LaYCu2S4 (space group P-3m1), +1.5% biaxial strain in the (11-20) plane, other dimensions held; PET-OMat-S+D3(BJ) (machine-learned potential); strain energy E_s: 5.785 meV per atom; mean in-plane normal stress in the tension-positive convention: 2.248 GPa
ThLiNSe (space group R-3m, #166), +4.5% shear, axes [11-20] and [1-100]; MACE-MPA-0+D3(BJ) (machine-learned potential); strain energy E_s: 5.286 meV per atom; shear stress component: 2.000 GPa